{"compound": "OH/NH-covered β-Si3N4(0001), with 6.0 OH nm⁻² and 6.0 NH nm⁻²", "system": "acetylacetone (enol) adsorbed, 1.50 nm² periodic slab, gas held at 10 Pa", "method": "transition-state theory on optB88-vdW//r2SCAN+rVV10", "remark": "not checked against measurements; the slab has a lower form", "log10(equilibrium coverage) of the molecularly adsorbed species at 250 °C, as a fraction of sites and with reactions neglected": -5.3}
{"compound": "bare Ru(0001)", "system": "tricarbonyl(trimethylenemethane)ruthenium adsorbed on a full inhibitor layer of benzotriazole (bound by benzotriazole → C6H5N3*; 1.9 per nm²), less one molecule per cell,, 1.57 nm² cell, gas at 10 Pa", "method": "transition-state theory on optB88-vdW//r2SCAN+rVV10", "remark": "not checked against measurements; with estimated vibrations", "log10(equilibrium coverage) of the molecularly adsorbed species at 250 °C, as a fraction of sites and with reactions neglected": 0.0}